| formula | space group | case | functional | net magnetic moment [μB per atom] |
|---|---|---|---|---|
| CoFe | Cmmm | (100) surface, 9.9 Å film | DFT-PBE | 2.28 |
| L11 NiCu(10$\bar{1}$0) slab | - | 3.6 Å film | DFT-PBE | 0.29 |